Task: estimate the r²SCAN+U result for LiNbO3-type FeScO3.
Answer: lowest optical phonon frequency ω_opt(Γ) 187 1/cm

Task: estimate the r²SCAN+U result for BaPr3Ni2O8 (space group Amm2, orthorhombic).
Answer: lowest optical phonon frequency ω_opt(Γ) -104 1/cm

Task: estimate the r2SCAN meta-GGA result for potassium ozonide (KO3) (space group I4/mcm, tetragonal).
Answer: lowest optical phonon frequency ω_opt(Γ) 68 1/cm

Task: estimate the r²SCAN+U result for MgNi9O10 (space group P-1, triclinic).
Answer: lowest optical phonon frequency ω_opt(Γ) 172 1/cm

Q: What does r²SCAN+rVV10 give for Cu3SbS3 (space group P2_12_12_1, orthorhombic)?
A: The lowest optical phonon frequency ω_opt(Γ) is 37 1/cm, the highest zone-centre phonon wavenumber with the longitudinal-optical (LO) correction is 352 1/cm and the mean polar phonon frequency is 96 1/cm.

Q: What does r²SCAN+U give for Sr2FeAl3O8 (space group P2_1, monoclinic)?
A: The lowest optical phonon frequency ω_opt(Γ) is 69 1/cm.

Task: estimate the r²SCAN+rVV10 result for CsLaZnTe3 (space group Cmcm, orthorhombic).
Answer: lowest optical phonon frequency ω_opt(Γ) 22 1/cm, highest zone-centre phonon wavenumber with the longitudinal-optical (LO) correction 194 1/cm and 1/ε∞ − 1/ε_0 0.0808

Q: What does r²SCAN+rVV10 give for ScSbSe3 (space group R3m, rhombohedral)?
A: The lowest optical phonon frequency ω_opt(Γ) is 54 1/cm, the highest zone-centre phonon wavenumber with the longitudinal-optical (LO) correction is 286 1/cm and the mean polar phonon frequency is 77 1/cm.

Q: What does r²SCAN+U give for Ti2VO5 (space group C2/c, monoclinic)?
A: The lowest optical phonon frequency ω_opt(Γ) is 154 1/cm.

Q: What does r²SCAN+U give for Mn2FeTaO6 (space group R3)?
A: The lowest optical phonon frequency ω_opt(Γ) is 130 1/cm.

Q: What does r²SCAN+U give for SrCaCuO3 (space group Imm2, orthorhombic)?
A: The lowest optical phonon frequency ω_opt(Γ) is 108 1/cm.

Q: What does r²SCAN+U give for ScV2O6 (space group Cm, monoclinic)?
A: The lowest optical phonon frequency ω_opt(Γ) is 56 1/cm.

Q: What does r2SCAN meta-GGA give for Gd2TiO5 (space group Pnma)?
A: The lowest optical phonon frequency ω_opt(Γ) is 72 1/cm.

Task: estimate the r²SCAN+U result for Fe11O12 (space group P-1, triclinic).
Answer: lowest optical phonon frequency ω_opt(Γ) 116 1/cm

Q: What does r²SCAN+U give for FeVSbO6 (space group P42nm)?
A: The lowest optical phonon frequency ω_opt(Γ) is 119 1/cm.

Task: estimate the r²SCAN+rVV10 result for Ba3Ge2P4 (space group P2_1/c, monoclinic).
Answer: lowest optical phonon frequency ω_opt(Γ) 37 1/cm, highest zone-centre phonon wavenumber with the longitudinal-optical (LO) correction 353 1/cm and largest eigenvalue of the static dielectric tensor 20.5

Task: estimate the r²SCAN+rVV10 result for Cs2Th2S5 (space group Cmce, orthorhombic).
Answer: lowest optical phonon frequency ω_opt(Γ) 45 1/cm and highest zone-centre phonon wavenumber with the longitudinal-optical (LO) correction 328 1/cm

Q: What does r²SCAN+U give for NiMnP2O7 (space group C2, monoclinic)?
A: The lowest optical phonon frequency ω_opt(Γ) is 84 1/cm.

Q: What does r2SCAN meta-GGA give for Ba3NiO4 (space group R-3c, rhombohedral)?
A: The lowest optical phonon frequency ω_opt(Γ) is -454 1/cm.

Task: estimate the r2SCAN meta-GGA result for V2Mn3Al (space group P-3m1, trigonal).
Answer: lowest optical phonon frequency ω_opt(Γ) 183 1/cm and maximum phonon frequency ω_max at the Gamma point (no NAC) 357 1/cm

Q: What does r²SCAN+U give for Sr3Fe2O5 (space group Immm, orthorhombic)?
A: The lowest optical phonon frequency ω_opt(Γ) is 82 1/cm.

Q: What does r²SCAN+rVV10 give for stannite Cu2ZnSiTe4 (space group I-42m, tetragonal)?
A: The lowest optical phonon frequency ω_opt(Γ) is 55 1/cm and the highest zone-centre phonon wavenumber with the longitudinal-optical (LO) correction is 358 1/cm.

Task: estimate the r²SCAN+rVV10 result for Cu3TaTe3S (space group R3m, rhombohedral).
Answer: lowest optical phonon frequency ω_opt(Γ) 64 1/cm, highest zone-centre phonon wavenumber with the longitudinal-optical (LO) correction 403 1/cm and 1/ε∞ − 1/ε_0 0.00409

Task: estimate the r²SCAN+U result for CaLaFeSnO6 (space group Pc).
Answer: lowest optical phonon frequency ω_opt(Γ) 96 1/cm

Task: estimate the r2SCAN meta-GGA result for Sc6IrO12 (space group R-3).
Answer: lowest optical phonon frequency ω_opt(Γ) 144 1/cm

Q: What does r2SCAN meta-GGA give for Mg2CoTa2O8 (space group C2/c, monoclinic)?
A: The lowest optical phonon frequency ω_opt(Γ) is 82 1/cm.

Q: What does r²SCAN+rVV10 give for BaAu2SnS4 (space group C222_1, orthorhombic)?
A: The lowest optical phonon frequency ω_opt(Γ) is 30 1/cm, the highest zone-centre phonon wavenumber with the longitudinal-optical (LO) correction is 353 1/cm and the largest eigenvalue of the static dielectric tensor is 13.0.

Task: estimate the r2SCAN meta-GGA result for CuMnO2 (space group C2/m).
Answer: lowest optical phonon frequency ω_opt(Γ) 124 1/cm

Q: What does r²SCAN+U give for Sr2GdCu2TaO8 (space group I4/mcm, tetragonal)?
A: The lowest optical phonon frequency ω_opt(Γ) is 55 1/cm.

Q: What does r²SCAN+U give for NaMnVO4 (space group Pnma)?
A: The lowest optical phonon frequency ω_opt(Γ) is 60 1/cm.

Task: estimate the r²SCAN+D4 result for cadmium hydroxide chloride (Cd(OH)Cl) (space group P6_3mc, hexagonal).
Answer: lowest optical phonon frequency ω_opt(Γ) 38 1/cm, highest zone-centre phonon wavenumber with the longitudinal-optical (LO) correction 3731 1/cm and out-of-plane static dielectric constant 5.88

Task: estimate the r²SCAN+U result for Sc7V9O24 (space group P1).
Answer: lowest optical phonon frequency ω_opt(Γ) 159 1/cm